Co5Cu2Al7 (P4/mmm) / HSE / D(E) averaged from about 0.4 eV below to about 0.4 eV above E_F 0.241 states/eV per atom / shear modulus (VRH average) 114.9 GPa / VRH-averaged elastic modulus E 281.8 GPa / elastic stiffness c11 325.0 GPa / elastic stiffness c12 103.1 GPa / elastic stiffness c13 116.8 GPa